Computed values

At the harmonic transition-state theory on r2SCAN+rVV10//rev-vdW-DF2 level, O atom transfer from adsorbed HCO to the Si-terminated NiSi2(111) surface, leaving CH* (remark: the same calculation in rev-vdW-DF2 missed its lab check on barriers) shows a base-10 logarithm of the forward reaction rate constant in s⁻¹ at 200 °C of -1.3, a base-10 logarithm of the forward reaction rate constant in s⁻¹ at 300 °C of 1.3, a base-10 logarithm of the forward reaction rate constant in s⁻¹ at 400 °C of 3.1 and a 300 °C reverse rate constant per site at unit coverages, log10(k/s⁻¹) of 2.1.
According to detailed balance with unit sticking on r2SCAN+rVV10//rev-vdW-DF2, AlHCl2/Co(0001) (remark: the same calculation in rev-vdW-DF2 missed its lab check on binding energies; a bond is so stretched that an adsorbate may be little more than its pieces; some starts fell apart, so it may be short-lived) has a log10 of the rate constant for desorption in s⁻¹ at 200 °C of -5.1, a log10 of the rate constant for desorption in s⁻¹ at 300 °C of -1.4 and a log10 of the rate constant for desorption in s⁻¹ at 400 °C of 1.1.
At the HISS level, O interstitial in an amorphous In-Ga mixed oxide (In:Ga = 1:5 by moles of metal) (at a site where it rests at charge 0 as a peroxide ion, with O bonded to Ga at 2.00 Å, Ga at 2.02 Å, and O bonded to Ga at 1.86 Å, In at 2.52 Å) (remark: a learned potential made the glass; not checked against measurements, and a related check on crystals missed; one site in one model) shows a transition level ε(0/2-) measured down from the CBM of 1.51 eV and a transition level ε(0/2-) measured from the VBM of 2.76 eV.
At the scalar-relativistic ωB97M-V level, a single gas-phase pair of neutral F and Hf atoms (lowest electronic state found, head-on collision, by centre-of-mass energy) (remark: not checked against measurements) shows a minimum internuclear distance at a collision energy of 300 eV of 0.690 angstrom, a minimum internuclear distance at a collision energy of 1000 eV of 0.4904 angstrom and a minimum internuclear distance at a collision energy of 3000 eV of 0.3354 angstrom.
According to ωB97X-D3(BJ), gaseous SnH3(tBu)⁺ (doublet, cation of: (tert-butyl)trihydridotin) has a zero-point energy of 3.824 eV.
At the DD-PBE0 level, Cl on O's site in amorphous In-Ga oxide (In:Ga = 2:1) (mean over sites, Fermi level at the conduction band minimum, against ½Cl2 and ½O2) (remark: a learned potential made the glass; not checked against measurements; some sites trap no further electrons; some of its traps are shallow in r2SCAN, and may ionise in a larger cell) shows a ΔEf (charge -1) of 3.57 eV.
At the a collision-limit estimate on CCSD(T)//PBE0-D3(BJ) level, the gas-phase reaction Ru(PF3)3 → Ru(PF3)2 + PF3 (remark: not checked against measurements; a ground state's spin is unsure) shows a log10(k∞,max/s⁻¹) at 200 °C of 1.6, a log10(k∞,max/s⁻¹) at 300 °C of 4.6 and a log10(k∞,max/s⁻¹) at 400 °C of 6.7.
At the PW6B95-D3(BJ)//ωB97X-D3(BJ) level, the gas-phase abstraction Sc(MeCp)3 + H → Sc(cyclo[C(CH2)CHCHCHCH])(MeCp)2 + H2 (remark: the same calculation in ωB97M-V missed its lab check on activation energies) shows an activation enthalpy ΔH‡ at 298 K for the doublet pathway from isolated reactants of 6.3 kJ/mol.
At the CCSD(T)//PBE0-D3(BJ) level, the gas-phase reaction Ir(Me-amd)(C2H4)2 → Ir(C2H4)2 + Me-amd (Me-amd: N,N'-dimethylacetamidinato) (remark: not checked against measurements; the program warned about an electronic state) shows an enthalpy of bond dissociation at 298 K of 367.8 kJ/mol.
According to r2SCAN, interstitial H in amorphous In-Ga-Zn oxide (In:Ga:Zn = 1:2:1) (charge -1, with H bonded to Zn at 1.67 Å, Ga at 1.86 Å, and 2.45 Å from the nearest O) (remark: a learned potential made the glass; this method's wavenumbers just missed their lab check) has a highest hydrogen mode frequency, harmonic of 1497 cm⁻¹ and a Bader charge on H of -0.49 e.
According to transition-state theory on rev-vdW-DF2//r2SCAN+rVV10, HfCl4 adsorbed on a full inhibitor layer of ethanethiol (bound by EtSH → C2H5S* + ½ H2; 6.1 per nm²) on clean (111) surface of copper (1.48 nm² cell, gas at 10 Pa) (remark: not checked against measurements; with estimated vibrations) has a base-10 logarithm of the equilibrium fractional coverage of the intact adsorbate at 250 °C, without reactions of -10.9.
According to LAK on r2SCAN geometries, an O atom (bonded to 1 In, 1 Ga and 2 Zn; 3.47 Å from the defect) at interstitial H (charge +1; as a hydroxyl; nearest metals Zn at 2.3 Å, In at 2.5 Å, Zn at 2.6 Å, Ga at 2.6 Å and Zn at 2.8 Å) in amorphous InGaZnO4 (remark: such values missed their lab check; a learned potential made the glass) has a ¹⁷O quadrupole coupling C_Q (eQV_zz/h) of 3.50 MHz.
At the LDA on r2SCAN+rVV10 geometries level, (Sc_Al, O_N) defect pair at the 180° domain wall parallel to (21-30) in hexagonal wurtzite AlN (an IDB* with a kink every 2½ cells, whose step moves those kinks, charge +1, defect at (0.333, 0.667, 0) and (-0.333, 0.333, 0) of the non-polar parent's cell, one defect per 82 Å² of wall) (remark: not checked against measurements) shows a domain-wall motion barrier without the defect, for the same wall area of 0.976 eV.
According to LAK on r2SCAN geometries, an O atom (bonded to 3 In and 1 Ga at 2.02 to 2.20 Å) in amorphous In-Ga-Zn oxide (In:Ga:Zn = 2:2:1) (defect-free, quenched sample 5) (remark: such values missed their lab check; a learned potential made the glass) has a ¹⁷O quadrupole coupling C_Q (eQV_zz/h) of -2.30 MHz.
According to PBE0-D3(BJ)//ωB97X-D3(BJ), the gas-phase dissociative ionization e⁻ + ReOCl2 → ReCl2⁺ + O + 2 e⁻ (remark: not checked against measurements) has a thermochemical reaction threshold ΔE(0 K) of 15.10 eV.
At the RPBE//rev-vdW-DF2 level, CNH adsorbed on Ni/Si-terminated NiSi(010) (axes b < a < c) (remark: the same calculation in rev-vdW-DF2 missed its lab check) shows a formation energy w.r.t. CH4(g) + NH3(g) + H2(g) of 2.39 eV.
At the HSE06 level, wurtzite GaN with Mg on 2.08% of the cation sites and O on 2.08% of the anion sites (stress-free, one quasi-random Ga47MgN47O cell, single domain) (remark: the same calculation in r2SCAN+rVV10 missed its lab check) shows a d33 of 2.7 pm/V, a d31 of -1.4 pm/V, a d15 of -3.0 pm/V and a d33,f (clamped film, along c) of 2.02 pm/V.
At the rev-vdW-DF2 level, formation of cyclo[CCCH2CH2CHCHCH2CH]* and H* from cyclo[CCCH2CH2CHCHCH2CH2]* on the Ru(0001) facet shows a breaking C-H bond distance at the TS of 1.57 angstrom, a magnitude of the TS imaginary frequency with the slab atoms held fixed of 934 cm⁻¹, a q_Bader(ads) at the TS of -0.95 e and a ΔZPE‡ (forward) of -0.17 eV.
According to r2SCAN+rVV10 on rescaled rev-vdW-DF2 geometries, the Cu_Zr defect 1.1 Å beneath the Si-terminated (021) surface of ZrSi2 (axes c < a < b) (remark: the same calculation in rev-vdW-DF2 missed its lab check on pure metals) has a Cu_Zr defect formation energy with chemical potentials from solid Cu and solid Zr of 3.33 eV and an E_seg (vs. equivalent site 4.6 Å deep, negative when this site is preferred) of -0.83 eV.
At the transition-state theory on rev-vdW-DF2//r2SCAN+rVV10 level, the reaction O-H* + WCl5 → O-WCl4* + HCl at a full inhibitor layer of (dimethylamino)trimethylsilane (bound by SiMe3(NMe2) + H* → SiC3H9* + C2H7N; 2.8 per nm²), less one molecule per cell, on amorphous SiO2 with 4.1 OH/nm² (1.45 nm² cell, gas at 10 Pa) (remark: not checked against measurements; one patch of a glass that a learned potential made; the slab has a lower form; with estimated vibrations) shows an activation energy from the local Arrhenius slope for gaseous product desorption at 400 °C of 0.43 eV and a log10 of the rate coefficient for desorption of the gaseous product in s⁻¹ at 400 °C of 12.4.
At the transition-state theory on rev-vdW-DF2//r2SCAN+rVV10 (no better than guessing on published processes) level, the initial uptake of TiCl4 with no inhibitor on uncovered TiN(100) compared with amorphous HfO2 having an OH density of 6.7 nm⁻² (precursor at 10 Pa) (remark: this method missed its lab check on sticking probabilities; first steps on ideal surfaces, not a film's selectivity; one patch of a glass that a learned potential made; this approach missed its lab check on selectivity; uptake on HfO2 may be too high; uptake on TiN(100) may be too high) shows a decimal log of the ratio of uptake rates on TiN(100) and on HfO2 at 150 °C of 0.0, a decimal log of the ratio of uptake rates on TiN(100) and on HfO2 at 250 °C of 0.0 and a decimal log of the ratio of uptake rates on TiN(100) and on HfO2 at 350 °C of 0.0.
According to r2SCAN, an O atom (bonded to 2 Ga and 1 Zn at 1.84 to 1.95 Å) (the lower in coupling of 2 such) in amorphous Ga-Zn oxide (Ga:Zn = 1:1) (defect-free, quenched sample 2) (remark: such values missed their lab check; a learned potential made the glass) has a ¹⁷O quadrupole coupling C_Q (eQV_zz/h) of 4.83 MHz and an EFG asymmetry parameter η of 0.69.
According to r2SCAN-D4/SMD//B3LYP-D4, the aqueous cleavage of the Si-C bond of Si(OSiH3)2(OH)-CH3 (a cluster model of a low-k organosilicate) by HF (3 further explicit waters, etchant at 1 mol/L, associative path) (remark: this method missed its lab check) has a free energy of activation ΔG_act (25 °C, max. rise from reactants or any prior minimum) of 153.3 kJ/mol and a common logarithm of the transition-state theory (TST) rate per bond per second in 1 molar etchant at 25 °C of -14.1.
At the a collision-limit estimate on PBE0-D3(BJ) with Lindemann falloff level, the gas-phase reaction Ir(EtCp)(chd) → Ir(EtCp) + chd (chd: 1,3-cyclohexadiene) (remark: not checked against measurements; the products need a change of spin) shows an upper bound on the rate constant as log10(k/s⁻¹), 300 °C, 100 Pa N2 of -20.5.
According to HSE06 on r2SCAN geometries, an O atom (bonded to 2 In and 1 Ga at 1.82 to 2.14 Å) in amorphous In-Ga-Zn-O (In:Ga:Zn = 3:2:1) (defect-free, quenched sample 1) (remark: such values missed their lab check; a learned potential made the glass) has a ¹⁷O quadrupole coupling C_Q (eQV_zz/h) of 5.40 MHz.
At the r2SCAN-D4//ωB97X-D3(BJ) level, the gas-phase dissociative electron attachment e⁻ + TiCl2(OH) → TiCl(OH) + Cl⁻ (remark: not checked against measurements) shows a thermochemical reaction threshold ΔE(0 K) of 1.28 eV.
According to LAK + Boltzmann transport with a constant relaxation time, TiPt8 (space group I4/mmm) (r2SCAN structure) (remark: the same calculation in r2SCAN missed its lab check on Hall coefficients for a constant mean free path; the mean Hall coefficient's sign depends on the scattering that is assumed) has an ordinary low-field Hall coefficient RH for B ∥ a at 295 K (negative for electrons) of -1.28 ×10⁻¹⁰ m³/C, an ordinary Hall coefficient R0 in the low-field limit (T = 295 K, H ∥ c, negative for electrons) of -1.19 ×10⁻¹⁰ m³/C and a directional mean of the ordinary Hall coefficient for ωcτ ≪ 1 at 295 K (RH < 0 for electrons) of -1.25 ×10⁻¹⁰ m³/C.
According to PBE0-D3(BJ)//ωB97X-D3(BJ), the gas-phase ion-pair formation e⁻ + MoCl4(NMe2) → MoCl4⁻ + NMe2⁺ + e⁻ (remark: not checked against measurements; a ground state's spin is unsure; the ion is taken intact, though it has a lower isomer) has a thermochemical reaction threshold ΔE(0 K) of 7.71 eV.
According to ωB97M(2)//PBE0-D3(BJ), the gas-phase reaction Ge(Me-amd)2 + H2O → Ge(OH)(Me-amd) + HMe-amd (Me-amd: N,N'-dimethylacetamidinato) (remark: not checked against measurements; the barrier from the reactants' complex may be much higher) has a ΔH^‡ at 298 K for one step, referenced to isolated reactants of 41.1 kJ/mol.
According to HSE06 + Boltzmann transport with a constant mean free path, monoclinic TaNi3 (space group P21/m, monoclinic) (r2SCAN structure, axes a < b < c) (remark: the same calculation in r2SCAN missed its lab check; the mean Hall coefficient's sign depends on the scattering that is assumed; so anisotropic that a polycrystal's value can lie far from the mean) has a directional mean of the ordinary Hall coefficient for ωcτ ≪ 1 at 295 K (RH < 0 for electrons) of 0.309 ×10⁻¹⁰ m³/C.
According to LDA on r2SCAN+rVV10 geometries, a free-standing (101) film of 2 cation layers cut from tetragonal (P42/nmc) ZrO2 (indexed on a 3.6 × 3.6 × 5.2 Å cell, in-plane lattice relaxed, with areas as cut, bare) (remark: not checked against measurements) has a relative energy of the parent bulk polymorph, referenced to bulk monoclinic P21/c of 54.7 meV per cation.
At the ωB97M-V//ωB97X-D3(BJ) level, the gas-phase dissociative ionization e⁻ + MoCpMe → MoMe⁺ + Cp + 2 e⁻ (remark: not checked against measurements) shows a thermochemical reaction threshold ΔE(0 K) of 10.49 eV.